| formula | space group | functional | result |
|---|---|---|---|
| Ag3SiTe4 | I-42m, #121 | r2SCAN+rVV10 | density of states at the Fermi level with spin-orbit coupling 0.63 per eV per atom |
| BaCuTe2 | I-4m2, #119 | r2SCAN+rVV10 | density of states at the Fermi level with spin-orbit coupling 0.50 per eV per atom |
| Ti5Pt2C3 | R-3m, #166 | r²SCAN | density of states at the Fermi level with spin-orbit coupling 0.63 per eV per atom; atomisation energy per atom including spin-orbit effects 6.57 eV per atom |
| Ni2RhSn | C2/m, #12 | r²SCAN | density of states at the Fermi level with spin-orbit coupling 0.76 per eV per atom |